Relaxed structures from a DFT study of atomic H adsorbed on Si-terminated Mo3Si(110) precovered with 3.0 CO per nm²

They can include metastable forms and reference structures, such as a clean host or a free molecule. Learned potentials proposed many of the starting structures, and made any amorphous part.

A slab (C4HMo48O4Si24), relaxed in rev-vdW-DF2 with the first 32 atoms held:
81
Lattice="11.9807 0 0 -3.9936 11.2955 0 0 0 22.5" pbc="T T F"
Si 5.99 0 6
Si 9.984 1.412 6
Si 1.997 2.824 6
Si 5.99 4.236 6
Si -1.997 5.648 6
Si 1.997 7.06 6
Si 5.99 8.472 6
Si -1.997 9.884 6
Mo 0.499 0.706 6.865
Mo 3.494 0.706 6.865
Mo -0.499 3.53 6.865
Mo 8.486 3.53 6.865
Mo 4.493 6.354 6.865
Mo 7.488 6.354 6.865
Mo 0.499 9.178 6.865
Mo 3.494 9.178 6.865
Mo 7.987 0.706 7.729
Mo 5.99 2.118 7.729
Mo 3.994 3.53 7.729
Mo 1.997 4.942 7.729
Mo 0 6.354 7.729
Mo -1.997 7.766 7.729
Mo 7.987 9.178 7.729
Mo 5.99 10.589 7.729
Mo 1.498 2.118 8.594
Mo 10.483 2.118 8.594
Mo 6.489 4.942 8.594
Mo 9.485 4.942 8.594
Mo 2.496 7.766 8.594
Mo 5.491 7.766 8.594
Mo -1.498 10.589 8.594
Mo 1.498 10.589 8.594
Si 11.976 0.009 9.441
Si 3.986 1.399 9.43
Si 7.989 2.822 9.438
Si -0.009 4.234 9.429
Si 4 5.644 9.431
Si 7.987 7.062 9.422
Si 0.004 8.476 9.441
Si 3.993 9.874 9.432
Mo 9.438 0.629 10.323
Mo 6.55 0.792 10.309
Mo 5.445 3.454 10.322
Mo 2.561 3.619 10.307
Mo 1.465 6.255 10.315
Mo -1.469 6.461 10.317
Mo -2.583 9.126 10.314
Mo 6.573 9.235 10.311
Mo 1.975 0.724 11.145
Mo -0.005 2.139 11.146
Mo 7.984 4.939 11.148
Mo 5.991 6.346 11.149
Mo 2.002 9.159 11.147
Mo 9.975 3.543 11.16
Mo 4 7.746 11.152
Mo 0.01 10.571 11.152
Mo 4.427 10.471 12.037
Mo 4.43 2.03 12.063
Mo 0.43 4.879 12.08
Mo -0.439 7.844 12.085
Mo 8.371 7.605 12.24
Mo 7.573 2.234 12.298
Mo 3.597 5.063 12.279
Mo 7.569 10.722 12.268
H 3.337 0.485 12.489
Si 6.09 0.072 12.664
Si 9.948 1.367 12.681
Si 2.042 2.951 12.667
Si 5.967 4.185 12.686
Si -1.943 5.705 12.687
Si 1.942 6.997 12.689
Si 6.03 8.559 12.67
Si -2.071 9.751 12.679
C 7.508 2.131 14.322
C 3.528 5.019 14.306
C 8.391 7.551 14.265
C 7.522 10.699 14.292
O 8.377 7.507 15.419
O 7.515 10.696 15.448
O 7.487 2.098 15.476
O 3.506 5.019 15.461

A slab (C4HMo48O4Si24), relaxed in rev-vdW-DF2 with the first 32 atoms held:
81
Lattice="11.9807 0 0 -3.9936 11.2955 0 0 0 22.5" pbc="T T F"
Si 5.99 0 6
Si 9.984 1.412 6
Si 1.997 2.824 6
Si 5.99 4.236 6
Si -1.997 5.648 6
Si 1.997 7.06 6
Si 5.99 8.472 6
Si -1.997 9.884 6
Mo 0.499 0.706 6.865
Mo 3.494 0.706 6.865
Mo -0.499 3.53 6.865
Mo 8.486 3.53 6.865
Mo 4.493 6.354 6.865
Mo 7.488 6.354 6.865
Mo 0.499 9.178 6.865
Mo 3.494 9.178 6.865
Mo 7.987 0.706 7.729
Mo 5.99 2.118 7.729
Mo 3.994 3.53 7.729
Mo 1.997 4.942 7.729
Mo 0 6.354 7.729
Mo -1.997 7.766 7.729
Mo 7.987 9.178 7.729
Mo 5.99 10.589 7.729
Mo 1.498 2.118 8.594
Mo 10.483 2.118 8.594
Mo 6.489 4.942 8.594
Mo 9.485 4.942 8.594
Mo 2.496 7.766 8.594
Mo 5.491 7.766 8.594
Mo -1.498 10.589 8.594
Mo 1.498 10.589 8.594
Si 0.014 0.001 9.426
Si 3.979 1.413 9.427
Si 7.985 2.836 9.421
Si -0.006 4.238 9.433
Si 3.991 5.658 9.445
Si 7.997 7.053 9.437
Si 0.01 8.478 9.446
Si 3.992 9.866 9.426
Mo 9.419 0.613 10.316
Mo 6.558 0.799 10.312
Mo 5.397 3.472 10.316
Mo 2.51 3.64 10.312
Mo 1.444 6.295 10.32
Mo -1.438 6.417 10.318
Mo -2.507 9.072 10.312
Mo 6.584 9.241 10.318
Mo -0.019 2.101 11.145
Mo 9.96 3.502 11.147
Mo 6.004 6.346 11.148
Mo 2.005 9.22 11.147
Mo 0.005 10.617 11.148
Mo 1.989 0.709 11.159
Mo 7.977 4.919 11.16
Mo 4.03 7.775 11.159
Mo 4.416 2.04 12.066
Mo 7.526 2.185 12.113
Mo 4.472 10.545 12.144
Mo 7.559 10.683 12.069
Mo 0.376 4.778 12.227
Mo -0.391 7.903 12.247
Mo 3.58 5.075 12.277
Mo 8.41 7.625 12.263
H 3.351 8.989 12.503
Si 6.024 0.115 12.69
Si 9.941 1.354 12.689
Si 2.058 2.898 12.661
Si 5.948 4.168 12.688
Si -1.951 5.707 12.66
Si 1.929 6.96 12.67
Si 6.075 8.544 12.689
Si -2.057 9.812 12.666
C 0.354 4.744 14.249
C 3.602 4.983 14.298
C 8.371 7.694 14.287
C -0.375 7.907 14.269
O 0.333 4.711 15.404
O 8.348 7.705 15.443
O -0.366 7.921 15.425
O 3.615 4.951 15.453

A slab (C4HMo48O4Si24), relaxed in rev-vdW-DF2 with the first 32 atoms held:
81
Lattice="11.9807 0 0 -3.9936 11.2955 0 0 0 22.5" pbc="T T F"
Si 5.99 0 6
Si 9.984 1.412 6
Si 1.997 2.824 6
Si 5.99 4.236 6
Si -1.997 5.648 6
Si 1.997 7.06 6
Si 5.99 8.472 6
Si -1.997 9.884 6
Mo 0.499 0.706 6.865
Mo 3.494 0.706 6.865
Mo -0.499 3.53 6.865
Mo 8.486 3.53 6.865
Mo 4.493 6.354 6.865
Mo 7.488 6.354 6.865
Mo 0.499 9.178 6.865
Mo 3.494 9.178 6.865
Mo 7.987 0.706 7.729
Mo 5.99 2.118 7.729
Mo 3.994 3.53 7.729
Mo 1.997 4.942 7.729
Mo 0 6.354 7.729
Mo -1.997 7.766 7.729
Mo 7.987 9.178 7.729
Mo 5.99 10.589 7.729
Mo 1.498 2.118 8.594
Mo 10.483 2.118 8.594
Mo 6.489 4.942 8.594
Mo 9.485 4.942 8.594
Mo 2.496 7.766 8.594
Mo 5.491 7.766 8.594
Mo -1.498 10.589 8.594
Mo 1.498 10.589 8.594
Si 11.977 0.001 9.437
Si 3.994 1.408 9.427
Si 7.995 2.825 9.432
Si -0.003 4.232 9.434
Si 4.006 5.654 9.438
Si 7.982 7.057 9.432
Si -0.009 8.474 9.44
Si 3.998 9.877 9.434
Mo 9.431 0.626 10.323
Mo 6.518 0.81 10.311
Mo 5.467 3.432 10.314
Mo 2.594 3.591 10.315
Mo 1.431 6.272 10.32
Mo -1.483 6.461 10.311
Mo -2.569 9.111 10.319
Mo 6.574 9.231 10.315
Mo 1.994 0.702 11.149
Mo 0.01 2.12 11.15
Mo 2.003 9.19 11.108
Mo -0.005 10.591 11.148
Mo 9.983 3.536 11.15
Mo 7.988 4.936 11.15
Mo 5.989 6.342 11.164
Mo 3.985 7.758 11.164
Mo 4.411 10.47 12.044
Mo 0.434 4.828 12.054
Mo 3.54 5.034 12.091
Mo -0.38 7.921 12.092
Mo 4.396 1.981 12.245
Mo 8.403 7.616 12.25
Mo 7.592 2.238 12.265
Mo 7.574 10.723 12.268
Si 6.061 0.059 12.666
Si 9.957 1.365 12.672
Si 2.031 2.895 12.684
Si 5.919 4.161 12.678
Si -1.912 5.703 12.682
Si 1.932 6.994 12.703
Si 6.039 8.557 12.673
Si -2.036 9.791 12.692
H 0.71 7.701 13.658
C 4.348 2.026 14.271
C 7.596 2.147 14.29
C 8.497 7.585 14.276
C 7.503 10.688 14.293
O 4.316 2.026 15.425
O 7.603 2.122 15.445
O 8.526 7.558 15.43
O 7.48 10.685 15.448

A slab (C4HMo48O4Si24), relaxed in rev-vdW-DF2 with the first 32 atoms held:
81
Lattice="11.9807 0 0 -3.9936 11.2955 0 0 0 22.5" pbc="T T F"
Si 5.99 0 6
Si 9.984 1.412 6
Si 1.997 2.824 6
Si 5.99 4.236 6
Si -1.997 5.648 6
Si 1.997 7.06 6
Si 5.99 8.472 6
Si -1.997 9.884 6
Mo 0.499 0.706 6.865
Mo 3.494 0.706 6.865
Mo -0.499 3.53 6.865
Mo 8.486 3.53 6.865
Mo 4.493 6.354 6.865
Mo 7.488 6.354 6.865
Mo 0.499 9.178 6.865
Mo 3.494 9.178 6.865
Mo 7.987 0.706 7.729
Mo 5.99 2.118 7.729
Mo 3.994 3.53 7.729
Mo 1.997 4.942 7.729
Mo 0 6.354 7.729
Mo -1.997 7.766 7.729
Mo 7.987 9.178 7.729
Mo 5.99 10.589 7.729
Mo 1.498 2.118 8.594
Mo 10.483 2.118 8.594
Mo 6.489 4.942 8.594
Mo 9.485 4.942 8.594
Mo 2.496 7.766 8.594
Mo 5.491 7.766 8.594
Mo -1.498 10.589 8.594
Mo 1.498 10.589 8.594
Si -0.002 0.014 9.427
Si 3.993 1.402 9.437
Si 7.988 2.833 9.442
Si 0.005 4.225 9.427
Si 4.003 5.646 9.438
Si 7.977 7.055 9.425
Si 0.013 8.474 9.425
Si 3.994 9.902 9.445
Mo 9.412 0.671 10.348
Mo 6.527 0.778 10.314
Mo 5.444 3.458 10.316
Mo 2.592 3.582 10.31
Mo 1.471 6.245 10.319
Mo -1.43 6.445 10.312
Mo -2.557 9.082 10.311
Mo 6.523 9.278 10.309
Mo 1.987 0.687 11.145
Mo 0.003 2.126 11.137
Mo 10.003 3.554 11.143
Mo 8.004 4.972 11.149
Mo 3.993 7.769 11.15
Mo 5.997 6.377 11.159
Mo 1.984 9.154 11.157
Mo -0.017 10.559 11.152
Mo 7.56 10.677 12.029
Mo 0.436 4.844 12.071
Mo 8.436 7.709 12.114
Mo -0.457 7.811 12.118
Mo 4.395 1.966 12.231
Mo 7.576 2.277 12.203
Mo 3.589 5.07 12.268
Mo 4.405 10.478 12.257
Si 6.037 0.056 12.657
Si 2.037 2.901 12.657
Si 5.944 4.186 12.655
Si -1.95 5.72 12.687
Si 1.945 7.001 12.686
Si 6.044 8.544 12.686
Si -2.05 9.813 12.682
Si 9.957 1.416 12.802
C 7.6 2.292 14.222
H 10.334 1.486 14.261
C 4.382 1.948 14.256
C 3.479 5.074 14.291
C 4.508 10.474 14.271
O 4.36 1.923 15.411
O 7.627 2.319 15.377
O 3.443 5.087 15.446
O 4.563 10.484 15.427

A slab (C4HMo48O4Si24), relaxed in rev-vdW-DF2 with the first 32 atoms held:
81
Lattice="11.9807 0 0 -3.9936 11.2955 0 0 0 22.5" pbc="T T F"
Si 5.99 0 6
Si 9.984 1.412 6
Si 1.997 2.824 6
Si 5.99 4.236 6
Si -1.997 5.648 6
Si 1.997 7.06 6
Si 5.99 8.472 6
Si -1.997 9.884 6
Mo 0.499 0.706 6.865
Mo 3.494 0.706 6.865
Mo -0.499 3.53 6.865
Mo 8.486 3.53 6.865
Mo 4.493 6.354 6.865
Mo 7.488 6.354 6.865
Mo 0.499 9.178 6.865
Mo 3.494 9.178 6.865
Mo 7.987 0.706 7.729
Mo 5.99 2.118 7.729
Mo 3.994 3.53 7.729
Mo 1.997 4.942 7.729
Mo 0 6.354 7.729
Mo -1.997 7.766 7.729
Mo 7.987 9.178 7.729
Mo 5.99 10.589 7.729
Mo 1.498 2.118 8.594
Mo 10.483 2.118 8.594
Mo 6.489 4.942 8.594
Mo 9.485 4.942 8.594
Mo 2.496 7.766 8.594
Mo 5.491 7.766 8.594
Mo -1.498 10.589 8.594
Mo 1.498 10.589 8.594
Si 0.002 0.01 9.422
Si 3.997 1.41 9.433
Si 7.992 2.842 9.444
Si 0.003 4.231 9.432
Si 3.997 5.647 9.425
Si 7.981 7.064 9.431
Si 0.007 8.473 9.427
Si 3.994 9.888 9.439
Mo 9.415 0.631 10.321
Mo 6.536 0.78 10.314
Mo 5.413 3.471 10.316
Mo 2.582 3.584 10.312
Mo 1.47 6.247 10.317
Mo -1.463 6.451 10.316
Mo -2.562 9.091 10.306
Mo 6.54 9.254 10.325
Mo 2.005 0.699 11.145
Mo 0.009 2.124 11.147
Mo -0.004 10.576 11.147
Mo 9.993 3.561 11.155
Mo 7.971 4.979 11.151
Mo 5.979 6.365 11.154
Mo 3.992 7.768 11.152
Mo 1.999 9.167 11.157
Mo 7.59 10.689 12.03
Mo 7.534 2.232 12.061
Mo 0.437 4.858 12.073
Mo -0.428 7.846 12.072
Mo 4.41 1.975 12.251
Mo 3.586 5.075 12.254
Mo 8.385 7.655 12.283
Mo 4.408 10.474 12.307
Si 6.027 0.041 12.672
Si 9.958 1.27 12.666
Si 2.041 2.911 12.666
Si 5.94 4.155 12.684
Si -1.935 5.731 12.69
Si 1.942 7.005 12.687
Si 6.016 8.527 12.687
Si -2.041 9.795 12.668
H 9.157 2.919 12.808
C 4.465 1.962 14.278
C 3.521 5.098 14.277
C 8.442 7.746 14.309
C 4.48 10.554 14.331
O 4.473 1.94 15.433
O 3.507 5.124 15.433
O 8.463 7.772 15.463
O 4.503 10.581 15.486
